compound	space group	system	method	result
Cu2CdGeTe2S2	C2, no. 5	-	r2SCAN+rVV10	net magnetic moment 0.00 μB per atom
Tc3P	I-42m	-	Meep, on r2SCAN	wire-grid extinction ratio at 365 nm 37.5 dB; wire-grid transmittance at 365 nm 66 %
Pr2SeS2	Pnma, no. 62	temperature: 300	Boltzmann equation in r2SCAN	mean lattice thermal conductivity in r2SCAN at 300 K 3.12 W/(m K); lattice thermal conductivity in its worst direction at 300 K by the Boltzmann equation in r2SCAN 2.39 W/(m K); ratio of the best direction's lattice thermal conductivity to the worst's at 300 K by the Boltzmann equation in r2SCAN 1.72; mean width of the phonons, as a share of their frequency, at 300 K by the Boltzmann equation in r2SCAN 1.62 %; share of the lattice thermal conductivity that is tunnelling between modes at 300 K by the Boltzmann equation in r2SCAN 6.19 %
KScW2O8	P-3m1, no. 164	(0001) surface plane	r2SCAN+rVV10	surface energy 0.36 J/m²
ordered Hf0.5Ti0.5N	P4/mmm, no. 123	-	the Boltzmann equation for a metal (r2SCAN, scaled by Ziman's formula, with PBEsol's spin-orbit correction)	phonon-limited resistivity at 77 K by Ziman's formula in r2SCAN, with any correction for spin-orbit coupling 3.08 μΩ cm
BaTe3O7	P21/c, no. 14	-	r2SCAN	electron mass in the lightest direction 1.33 mₑ; electron mass in the heaviest direction 9.23 mₑ; electrons' distance to the next band at their edge 0.20 eV; electrons' least distance to the next band, among the states near their edge 0.00 eV; distance from the electrons' edge to the other spin's 0.00 eV; hole mass in the lightest direction 11.66 mₑ
OsGa	Pm-3m, no. 221	-	Ziman's formula (on r2SCAN's electron-phonon coupling, with PBEsol's spin-orbit correction)	rise of the phonon-limited resistivity with temperature at 300 K in r2SCAN, with any correction for spin-orbit coupling 0.346 % per K
ZrRu6P4	P-6m2, no. 187	-	r2SCAN, from the Fermi surface	mean plasma frequency 2.87 eV
B2 TiFe	-	(110) surface plane, NSP calculation	r2SCAN	surface energy 2.95 J/m²
Cs5Ga3Se7	C2/m, no. 12	-	an optimally tuned hybrid (PBE-based, with a spin-orbit correction)	calculated excess of the least direct gap over the band gap, by the optimally tuned hybrid 0.00 eV
PdAsSe	P213, no. 198	(201) surface plane	PBEsol	surface energy 0.80 J/m²
Hf4Al2CN	P-3m1, no. 164	-	r2SCAN	width of the hyperbolic range of photon energy 0.00 eV; chroma C* 3; lightness L* 73; redness a* 1; yellowness b* -3; least plasma energy over polarisations 3.63 eV
AgMg2InSe4	Cm, no. 8	-	HSE06	calculated band gap 1.14 eV
Ti5CN4	C2/m	(31-2) surface	r2SCAN	surface energy 1.58 J/m²
PdSbAs	P213, no. 198	-	r2SCAN	volume 20.6 Å³ per atom
G-phase Nb6Co16Ge7	-	-	r2SCAN+DMFT at 600 K with a fixed double counting	resistivity's change with a tenth of the assumed scattering rate 51 %